{"formula": "rutile HfO2", "sg": "P42/mnm", "case": "+2% biaxial strain in the (001) plane", "xc": "LAK", "elastic strain energy [meV atom⁻¹]": 10.80, "average in-plane stress (tensile positive) [GPa]": 7.456}
{"formula": "strontium calcium sulfide (SrCaS2)", "sg": "R-3m", "case": "+3% biaxial strain in the (10-10) plane, other dimensions held", "xc": "DFT (PBEsol)", "elastic strain energy [meV atom⁻¹]": 17.39, "average in-plane stress (tensile positive) [GPa]": 3.586}
{"formula": "Zn5CdSSe5", "sg": "Cm", "case": "+3.6% shear strain between [001] and [010]", "xc": "PET-OMAD-S (machine-learned potential)", "elastic strain energy [meV atom⁻¹]": 2.101, "σ_shear [GPa]": 0.814}
{"formula": "ZrS2 (zirconium(IV) sulfide)", "sg": "R-3m", "case": "+1% biaxial strain in the (0001) plane", "xc": "r²SCAN+D3(BJ)", "elastic strain energy [meV atom⁻¹]": 2.331, "average in-plane stress (tensile positive) [GPa]": 1.604}
{"formula": "Ge3Si", "sg": "R3m", "case": "+2% biaxial strain in the (0001) plane", "xc": "DFT-LDA", "elastic strain energy [meV atom⁻¹]": 9.490, "average in-plane stress (tensile positive) [GPa]": 3.330}
{"formula": "lead cadmium tin sulfide (Pb3CdSnS5)", "sg": "R3m", "case": "+1% uniaxial strain along [0001], other dimensions held", "xc": "r2SCAN meta-GGA", "elastic strain energy [meV atom⁻¹]": 0.699, "uniaxial normal stress (compression negative) [GPa]": 0.904}
{"formula": "NbAs (niobium arsenide)", "sg": "I41md", "case": "+3.6% shear strain between [100] and [001]", "xc": "r2SCAN meta-GGA", "elastic strain energy [meV atom⁻¹]": 5.929, "σ_shear [GPa]": 3.160}
{"formula": "silver cadmium gallium telluride (AgCd2GaTe4)", "sg": "I-42m", "case": "+1% biaxial strain in the (001) plane, other dimensions held", "xc": "PET-OMAD-S (machine-learned potential)", "elastic strain energy [meV atom⁻¹]": 1.858, "average in-plane stress (tensile positive) [GPa]": 0.900}
{"formula": "GaInAsSb", "sg": "P4mm", "case": "+0.75% biaxial strain in the (001) plane", "xc": "SevenNet-0 (machine-learned potential)", "elastic strain energy [meV atom⁻¹]": 0.237, "average in-plane stress (tensile positive) [GPa]": 0.199}
{"formula": "SnGe12Si3", "sg": "P3m1", "case": "+1.5% biaxial strain in the (0001) plane", "xc": "PET-MAD-S 1.6 (machine-learned potential)", "elastic strain energy [meV atom⁻¹]": 4.598, "average in-plane stress (tensile positive) [GPa]": 2.080}
{"formula": "shcherbinaite (vanadium(V) oxide)", "case": "+0.5% biaxial strain in the (001) plane", "xc": "r2SCAN meta-GGA", "elastic strain energy [meV atom⁻¹]": 0.557, "average in-plane stress (tensile positive) [GPa]": 1.412}
{"formula": "AlGaB2N4", "sg": "Cm", "case": "-0.8% biaxial strain in the (100) plane", "xc": "SevenNet-l3i5 (machine-learned potential)", "elastic strain energy [meV atom⁻¹]": 1.872, "average in-plane stress (tensile positive) [GPa]": -4.507}
{"formula": "CdI2-type hafnium disulphide", "case": "+1% biaxial strain in the (0001) plane", "xc": "PET-OMat-S+D3(BJ) (machine-learned potential)", "elastic strain energy [meV atom⁻¹]": 2.188, "average in-plane stress (tensile positive) [GPa]": 1.630}
{"formula": "Zn5Se3STe", "sg": "Cm", "case": "+2% biaxial strain in the (001) plane, other dimensions held", "xc": "DFT-LDA", "elastic strain energy [meV atom⁻¹]": 8.223, "average in-plane stress (tensile positive) [GPa]": 2.851}
{"formula": "wurtzite boron arsenide", "sg": "P63mc", "case": "-4.5% uniaxial strain along [0001]", "xc": "r2SCAN meta-GGA", "elastic strain energy [meV atom⁻¹]": 36.96, "uniaxial normal stress (compression negative) [GPa]": -19.89}
{"formula": "CdSn2Se2Te", "sg": "P3m1", "case": "+3% biaxial strain in the (0001) plane", "xc": "r²SCAN-L", "elastic strain energy [meV atom⁻¹]": 10.54, "average in-plane stress (tensile positive) [GPa]": 1.890}
{"formula": "B7P2As3Sb2", "sg": "R3m", "case": "+2.4% biaxial strain in the (11-20) plane", "xc": "PET-MAD-S 1.6 (machine-learned potential)", "elastic strain energy [meV atom⁻¹]": 16.21, "average in-plane stress (tensile positive) [GPa]": 7.291}
{"formula": "BN (boron nitride)", "sg": "P-6m2", "case": "+1.5% uniaxial strain along [0001], other dimensions held", "xc": "rVV10", "elastic strain energy [meV atom⁻¹]": 0.202, "uniaxial normal stress (compression negative) [GPa]": 0.504}
{"formula": "cesium potassium chloride (CsK3Cl4)", "sg": "Cmmm", "case": "+1.5% biaxial strain in the (010) plane", "xc": "DFT (PBEsol)", "elastic strain energy [meV atom⁻¹]": 1.888, "average in-plane stress (tensile positive) [GPa]": 0.580}
{"formula": "chalcopyrite magnesium silicon arsenide", "case": "-1.5% biaxial strain in the (001) plane", "xc": "r²SCAN+D3(BJ)", "elastic strain energy [meV atom⁻¹]": 2.547, "average in-plane stress (tensile positive) [GPa]": -1.191}
{"formula": "Al3P2Sb", "sg": "P3m1", "case": "-1.6% uniaxial strain along [11-20]", "xc": "DFT (PBEsol)", "elastic strain energy [meV atom⁻¹]": 2.002, "uniaxial normal stress (compression negative) [GPa]": -1.702}
{"formula": "Au2SrBa4S7O", "sg": "Cm", "case": "+3% biaxial strain in the (100) plane", "xc": "r2SCAN meta-GGA", "elastic strain energy [meV atom⁻¹]": 6.331, "average in-plane stress (tensile positive) [GPa]": 1.171}
{"formula": "MgCd4S4Se", "sg": "R3m", "case": "+2.4% biaxial strain in the (11-20) plane", "xc": "r2SCAN meta-GGA", "elastic strain energy [meV atom⁻¹]": 8.195, "average in-plane stress (tensile positive) [GPa]": 2.152}
{"formula": "scandium gallium nitride (Sc2GaN3)", "sg": "I4/mmm", "case": "+1% biaxial strain in the (001) plane", "xc": "r2SCAN meta-GGA", "elastic strain energy [meV atom⁻¹]": 2.318, "average in-plane stress (tensile positive) [GPa]": 3.537}
{"formula": "NaLuS2 (sodium lutetium sulfide)", "sg": "R-3m", "case": "-3% biaxial strain in the (0001) plane", "xc": "PET-MAD-S 1.6 (machine-learned potential)", "elastic strain energy [meV atom⁻¹]": 16.51, "average in-plane stress (tensile positive) [GPa]": -4.245}
{"formula": "barium arsenide (BaAs3)", "sg": "C2/m", "case": "+1.6% biaxial strain in the (001) plane", "xc": "HSE06 hybrid DFT", "elastic strain energy [meV atom⁻¹]": 3.481, "average in-plane stress (tensile positive) [GPa]": 1.237}
{"formula": "Sr5Se4Te", "sg": "Immm", "case": "+3.6% uniaxial strain along [001], other dimensions held", "xc": "DFT (PBEsol)", "elastic strain energy [meV atom⁻¹]": 9.131, "uniaxial normal stress (compression negative) [GPa]": 2.533}
{"formula": "Sr2OPo", "sg": "P4/nmm", "case": "+3% shear strain between [001] and [110]", "xc": "r2SCAN meta-GGA", "elastic strain energy [meV atom⁻¹]": 1.243, "σ_shear [GPa]": 0.471}
{"formula": "wurtzite cadmium sulphide", "case": "+0.5% biaxial strain in the (11-20) plane", "xc": "Stillinger-Weber (force field)", "elastic strain energy [meV atom⁻¹]": 0.512, "average in-plane stress (tensile positive) [GPa]": 0.658}
{"formula": "intermetallic Ti3Ir2Pt", "sg": "P4/mmm", "case": "+1.2% biaxial strain in the (001) plane", "xc": "HSE06 hybrid DFT", "remark": "doubtful", "elastic strain energy [meV atom⁻¹]": 5.132}
{"formula": "rock-salt NaBr", "sg": "Fm-3m", "case": "+2.25% shear strain between [110] and [001]", "xc": "DFT-LDA", "elastic strain energy [meV atom⁻¹]": 0.422, "σ_shear [GPa]": 0.245}
{"formula": "Sr4As2ClBr", "sg": "P2/m", "case": "+2% biaxial strain in the (100) plane, other dimensions held", "xc": "r2SCAN meta-GGA", "elastic strain energy [meV atom⁻¹]": 6.487, "average in-plane stress (tensile positive) [GPa]": 1.546}